Calculated properties

## monoclinic InAl7N8 in Cm, aluminum-site cobalt (Co_Al), alloy with ordered site occupancy, 4b crystallographic site with 4 adjacent nitrogen atoms, 1.89 Å away on average
DFT-r2SCAN results
distance from the Co atom to its nearest neighbour, N (charge +2): 1.77 Å
displacement of the Co atom from the lattice site (charge +2): 0.02 Å
distance from the Co atom to its nearest neighbour, N (charge 0): 1.92 Å
displacement of the Co atom from the lattice site (charge 0): 0.02 Å
distance from the Co atom to its nearest neighbour, N (charge -1): 1.98 Å
displacement of the Co atom from the lattice site (charge -1): 0.04 Å

## monoclinic GaAl7N8 in Cm, aluminum-site cobalt (Co_Al), chemically ordered alloy, 2a site, 4 N neighbors, mean bond length 1.90 Å
DFT-r2SCAN results
remark: this charge state isn't settled
distance from the Co atom to its nearest neighbour, N (charge +1): 1.89 Å
displacement of the Co atom from the lattice site (charge +1): 0.00 Å

## cubic BN in F-43m, boron-site cobalt (Co_B)
DFT-HSE06 results
distance from the Co atom to its nearest neighbour, N (charge +2): 1.71 Å
displacement of the Co atom from the lattice site (charge +2): 0.02 Å
distance from the Co atom to its nearest neighbour, N (charge +1): 1.74 Å
displacement of the Co atom from the lattice site (charge +1): 0.06 Å
distance from the Co atom to its nearest neighbour, N (charge 0): 1.76 Å
displacement of the Co atom from the lattice site (charge 0): 0.02 Å

## wurtzite AlN in P63mc, Co on Al's site
DFT-HSE06 results
distance from the Co atom to its nearest neighbour, N (charge +1): 1.89 Å
displacement of the Co atom from the lattice site (charge +1): 0.00 Å
distance from the Co atom to its nearest neighbour, N (charge 0): 1.93 Å
displacement of the Co atom from the lattice site (charge 0): 0.02 Å
distance from the Co atom to its nearest neighbour, N (charge -1): 2.01 Å
displacement of the Co atom from the lattice site (charge -1): 0.01 Å

## wurtzite GaN in P63mc, gallium-site cobalt (Co_Ga)
DFT-r2SCAN results
distance from the Co atom to its nearest neighbour, N (charge +2): 1.81 Å
displacement of the Co atom from the lattice site (charge +2): 0.02 Å
distance from the Co atom to its nearest neighbour, N (charge 0): 1.94 Å
displacement of the Co atom from the lattice site (charge 0): 0.01 Å
distance from the Co atom to its nearest neighbour, N (charge -1): 1.99 Å
displacement of the Co atom from the lattice site (charge -1): 0.00 Å